Computed values

We ran MACE-MPA-0 (machine-learned potential) on Y₂CuO₄ (I4/mmm) (same cell size and shape as Ce₂CuO₄) and found that its C44 is 18.60 GPa and its ν_VRH is 0.325.

We ran r²SCAN+D3(BJ) on CF₄ (C2/c) (P = 2 GPa) (remark: without LO-TO splitting) and found that its highest Γ-point phonon frequency is 1302 1/cm.

We ran HSE06 on WTaCo3Ir (R3m) (remark: without LO-TO splitting) and found that its highest Γ-point phonon frequency is 409 1/cm.

When Sr₂Y₂CuAgO₈ (Amm2) is calculated with PBEsol, the N(E) within ~0.4 eV of E_F is 0.230 states/eV per atom.

When CoAg₆Al (P4/mmm) (same cell size and shape as CoPt₆Al) is calculated with r2SCAN, the magnetic moment per atom is 0.00 Bohr magnetons per atom.

When Sc6Al2O (Fm-3m) is calculated with PBEsol (remark: without LO-TO splitting), the highest Γ-point phonon frequency is 458 1/cm.

We ran HSE06 on Sr2OsRhO6 (R-3) and found that its maximum local spin moment is 2.078 μB.

We ran r2SCAN on PtNi₆Au (P4/mmm) (biaxially strained by -2.25% in the (001) plane, cell otherwise fixed) and found that its magnetic moment per atom is 0.59 Bohr magnetons per atom.

We ran WC on CsCl-type BaO (Pm-3m) and found that its harmonic mean of the directional hole effective masses is 0.859 m_0.

We ran r²SCAN+D3(BJ) on CF₂OS (P2₁/c) and found that its formation enthalpy is -1.15 eV/atom.

We ran vdW-DF-cx on As₂Ga₂S₃Te₃ (R3m) and found that its N(E) within ~0.2 eV of E_F is 0.148 states/eV per atom.

When MnPd5 (Cmmm) is calculated with mBEEF, the magnetic moment per atom is 0.96 Bohr magnetons per atom.